Simulation summary

Crystal	Symmetry	Method	Result
Ti3O3N2	Cm, #8	DFT-r2SCAN	effective mass of holes in the b direction 1.2 m_e; hole effective mass at 4° from the c axis 1.3 m_e; effective hole mass along a direction tilted 4° from the normal to the b–c plane 3.3 m_e
KLuP2O7	P2_1/c, #14	DFT-r2SCAN	hole effective mass at 20° from the normal to the ab plane 8.0 m_e; effective mass of holes in the b direction 9.3 m_e; hole effective mass m_h* at 20° from [100] 24 m_e
BaMnF6	R-3, #148	r2SCAN+U	valence-band hole effective mass within the ab plane 5.2 m_e; hole effective mass along c 5.4 m_e
Rb2BaCdP2	Pmc2_1, #26	r2SCAN+rVV10	effective hole mass parallel to a 0.32 m_e; hole effective mass along c 0.85 m_e; effective mass of holes in the b direction 7.9 m_e
Cs2LiGaF6	P-3m1, #164	DFT-r2SCAN	hole effective mass along c 8.5 m_e
CaRhTeO6	P312, #149	DFT-r2SCAN	valence-band hole effective mass within the ab plane 2.3 m_e; hole effective mass along c 3.1 m_e
K2WBr4Cl2	C2/m	r2SCAN+U+rVV10	effective hole mass along a direction tilted 11° from the normal to the b–c plane 1.6 m_e; hole effective mass at 11° from the c axis 3.9 m_e; effective mass of holes in the b direction 3.9 m_e
AgInGeSe4	I-4, #82	r2SCAN+rVV10	valence-band hole effective mass within the ab plane 1.0 m_e; hole effective mass along c 0.92 m_e
SrCuP2O7	P2_1/c, #14	DFT-r2SCAN	effective hole mass parallel to a 2.1 m_e
Na2BiSbO4	C2	DFT-r2SCAN	hole effective mass at 4° from the c axis 0.56 m_e; effective hole mass along a direction tilted 4° from the normal to the b–c plane 2.4 m_e; effective mass of holes in the b direction 2.5 m_e
Li2PaMoO6	P-1	DFT-r2SCAN	hole effective mass at 7° from the b axis 1.8 m_e; hole effective mass at 11° from the normal to the ab plane 3.0 m_e; effective hole mass along a direction tilted 9° from the normal to the b–c plane 11 m_e
Ba3SrFe2O9	P-3m1, #164	r2SCAN+U	valence-band hole effective mass within the ab plane 2.5 m_e
Na2BaBr4	Cmcm, #63	r2SCAN+rVV10	hole effective mass along c 1.6 m_e; effective mass of holes in the b direction 2.7 m_e; effective hole mass parallel to a 4.2 m_e
FeCr(PO4)2	P2_1/m, #11	r2SCAN+U	effective mass of holes in the b direction 9.1 m_e; effective hole mass parallel to a 9.3 m_e
ThTeO5	C2/c, #15	DFT-r2SCAN	hole effective mass along a* 1.8 m_e; effective mass of holes in the b direction 3.2 m_e; hole effective mass along c 4.8 m_e
HgUO4	Cmmm, #65	r2SCAN+rVV10	effective mass of holes in the b direction 1.6 m_e; effective hole mass parallel to a 1.9 m_e; hole effective mass along c 9.5 m_e